- full-Heusler Co2FeAl, (110) facet, 4.0 Å thick film: DFT-PBEsol mean nearest-neighbor separation 2.341 Å, film thickness (nucleus to nucleus) 2.330 Å, separation of the closest pair of atoms 2.300 Å